First-principles data

compound & space group & case & functional & remark & result \\
\hline
Se at the Σ5 (310)[001] symmetric tilt grain boundary in fcc Cu & - & substituting for Cu 1.1 Å from the boundary plane, one solute atom per 0.81 nm² & r2SCAN & this method missed its lab check & impurity segregation energy with respect to the substitutional position in bulk Cu (negative = attractive) -0.92 eV \\
Ge(100)-(2×1)-H phase with all dimers doubly occupied as H–Ge–Ge–H & - & band of the bend of GeH bonded to three Ge (2 modes per cell) at the reacting site after the step Ge-H* + HfCl4 → Ge-HfCl3* + HCl, cell area 1.3 nm² & r2SCAN+rVV10 & not checked against measurements; this method's intensities are noisy on Si and Ge, and weak ones by twofold or more; the product may have lower forms & integrated IR absorption intensity per cell, polarised along the surface normal 1.2 km/mol \\
amorphous In-Ga-Zn-O (In:Ga:Zn = 1:3:6) & - & O atom (neighbours Ga at 1.89 Å (which has 4 O), Ga at 1.91 Å (4 O), Zn at 2.06 Å (5 O), Zn at 2.11 Å (4 O)), pristine, quenched model 1, 1 eV broadening, energies calibrated against the measured ZnO peak & r2SCAN with half a core hole & such values missed their lab check; a learned potential made the glass & photon energy at which the O K-edge absorption cross section first reaches 0.25 Mb 533.34 eV; absorption-weighted mean photon energy ⟨E⟩ at the O K edge from 528 to 548 eV 538.97 eV; energy position E_max of the only O K-edge XAS maximum 538.0 eV \\
titanium disilicide & Cmcm & carbon incorporated on the silicon sublattice (C_Si), Si 4c site with nearest-neighbor Si at 2.38 Å & PBEsol + defect scattering theory & not checked against measurements & Δρ0,avg/c in the dilute limit 5.04 μΩ cm per at.% \\
Ne–Zr pair (neutral atoms, isolated) & - & lowest electronic state found, unrestricted calculation & scalar-relativistic PBE0 & unlike r2SCAN's & number of spin-up minus spin-down electrons with the atoms 1.1 Å apart 2; number of spin-up minus spin-down electrons with the atoms 1.2 Å apart 2; number of spin-up minus spin-down electrons with the atoms 1.3 Å apart 2; number of spin-up minus spin-down electrons with the atoms 1.4 Å apart 2; number of spin-up minus spin-down electrons with the atoms 1.5 Å apart 2; number of spin-up minus spin-down electrons with the atoms 2 Å apart 2 \\
amorphous In-Ga-Zn-O (In:Ga:Zn = 2:1:3) & - & In atom (neighbours O at 2.11, 2.13, 2.16 and 2.18 Å; nearest metal Zn at 3.03 Å; 5.76 Å from the defect) at an O vacancy (charge +1; the missing O was bonded to 2 In, 1 Ga and 1 Zn; nearest metals In at 2.4 Å, In at 2.4 Å, Zn at 2.5 Å, Ga at 2.7 Å and Ga at 3.2 Å) & LAK on r2SCAN geometries & not checked against measurements; a learned potential made the glass; it may ionize in a larger cell; the isotropic part lacks core polarization; this form is never the stable one in HSE06 & ¹¹⁵In isotropic hyperfine coupling constant 1593 MHz; ¹¹⁵In hyperfine interaction along the principal axis of weakest coupling 1536 MHz; intermediate-magnitude principal value of the ¹¹⁵In hyperfine tensor 1539 MHz; largest-magnitude principal value of the ¹¹⁵In hyperfine tensor 1703 MHz \\
amorphous InGaZnO4 quenched at 3 K/ps & - & Zn atom (bonded to 4 O at 1.90 to 2.06 Å), quenched, defect-free, sample ID 5 & r2SCAN with semicore states & such values missed their lab check; a learned potential made the glass & ⁶⁷Zn NMR quadrupolar coupling parameter C_Q -17.7 MHz \\
Si(100)-(2×1) slab fully H-capped at the dimers, one H per dimer atom & - & etch step F2(g) → F (on a further Si and a further Si) + F (on its neighbour Si), with the surface's Si-Si parted (the first reaction of F2 near the Ge-Si back bond of (*Si)2(*SiH)GeH; Ge in place of the reacting Si atom), 1.18 nm² surface cell & r2SCAN+rVV10 & - & zero-point vibrational energy correction to the reaction energy, separated reactants to product 0.04 eV \\
Hf–Ir pair (neutral atoms, isolated) & - & most stable electronic state found & scalar-relativistic r2SCAN & - & energy of the highest occupied orbital at an internuclear distance of 0.45 Å -3.47 eV; energy of the highest occupied orbital at an internuclear distance of 0.5 Å -3.58 eV; energy of the highest occupied orbital at an internuclear distance of 0.6 Å -3.10 eV; energy of the highest occupied orbital at an internuclear distance of 0.7 Å -3.21 eV; energy of the highest occupied orbital at an internuclear distance of 0.8 Å -3.49 eV; energy of the highest occupied orbital at an internuclear distance of 0.9 Å -3.49 eV \\
4H-silicon carbide & - & calcium incorporated on the silicon sublattice (Ca_Si), at the k site of Si, total magnetic moment 1 μ_B for q = -1 and 0 μ_B for q = -2 & HISS & such values missed their lab check & PL FWHM (0 K, electron capture, initial charge -1) 0.43 eV; FWHM at 0 K of the luminescence from hole capture by a centre of charge -2 0.41 eV \\
a free-standing (001) film of 6 cation layers cut from tetragonal (P42/nmc) ZrO2 & - & indexed on a 3.6 × 3.6 × 5.2 Å cell, with 1 × (O added as a peroxide) on each face per 26 Å² cell & r2SCAN+rVV10 & not checked against measurements & percent change in the distance between cation planes 1 and 2 with respect to the bulk (counting inward from each surface and averaging the two) -0.1 %; percent change in the distance between cation planes 2 and 3 with respect to the bulk (counting inward from each surface and averaging the two) 0.4 %; percent change in the distance between cation planes 3 and 4 with respect to the bulk (counting inward from each surface and averaging the two) 0.2 % \\
amorphous SiO2 network & - & reaction Si-O + NH3 → Si-NH2 + H-O of one molecule with one Si-O bond, one bond chosen as representative, 1.61 Å long, coordination 4 O at the attacked Si and 2 Si at the leaving O, angle at that O 158° & r2SCAN+rVV10 & barely checked against measurements; a learned potential made the glass; other bonds change too; probably about 0.2 eV too low, to judge by coupled cluster on molecules; includes the molecule's move from another atom, where it may react more easily & Ea (from the molecule's lowest state next to the bond) 2.34 eV \\